ZnO, complex formed by a Zn vacancy and Si substituting for Zn (VZn–SiZn), charge +1, spin 1/2, about C1 symmetry, nucleus: Zn with 4 O at 1.94 to 2.00 Å, 2.0 Å from the atom with the most spin, the higher in isotropic coupling's size of 2 such
functional: DD-PBE0 on HSE06 geometries
remark: the isotropic part lacks core polarization
isotropic ⁶⁷Zn hyperfine coupling a: -19.2 MHz
axial ⁶⁷Zn hyperfine coupling b (A∥ = a + 2b): -1.92 MHz

InGaZnO4 in P2/m, F on O's site next to interstitial F, Ga and Zn ordered in rows, charge +1, spin 1/2, on the O site with 2 Ga and 2 Zn at a mean 1.99 Å, about C1 symmetry, nucleus: Zn with 5 O at 1.96 to 2.13 Å, 2.13 Å from the atom with the most spin
functional: DD-PBE0 on HSE06 geometries
remark: the isotropic part lacks core polarization
isotropic ⁶⁷Zn hyperfine coupling a: -24.5 MHz
axial ⁶⁷Zn hyperfine coupling b (A∥ = a + 2b): 1.10 MHz

Si, complex formed by Fe in an interstitial position and a substitutional Zn dopant (Fe$_{i}$–Zn$_{Si}$), charge 0, spin 2, about Cs symmetry, nucleus: Zn with 4 Si at 2.29 to 2.48 Å and 1 Fe at 2.41 Å, part of the defect, 2.41 Å from the atom with the most spin
functional: r2SCAN on HSE06 geometries
remark: the isotropic part lacks core polarization
isotropic ⁶⁷Zn hyperfine coupling a: -2.09 MHz
axial ⁶⁷Zn hyperfine coupling b (A∥ = a + 2b): -1.06 MHz